Calculated properties

HSE06 with spin–orbit coupling gives n-type carriers in BaWTeO5F2 (P21/c) a Seebeck coefficient at 900 K (doping 1e+18 per cm³) of -779 μV/K, a Seebeck coefficient at 900 K (doping 1e+19 per cm³) of -581 μV/K, a Seebeck coefficient at 900 K (doping 1e+20 per cm³) of -383 μV/K and a Seebeck coefficient at 900 K (doping 1e+21 per cm³) of -192 μV/K.
r2SCAN with spin–orbit coupling predicts that holes in SrAl2SiO3N2 (P212121) (remark: The holes are so heavy that they may hop rather than move in bands, which the calculation assumes) has a Seebeck coefficient at 900 K (doping 1e+18 per cm³) of 803 μV/K, a Seebeck coefficient at 900 K (doping 1e+19 per cm³) of 605 μV/K, a Seebeck coefficient at 900 K (doping 1e+20 per cm³) of 406 μV/K and a Seebeck coefficient at 900 K (doping 1e+21 per cm³) of 208 μV/K.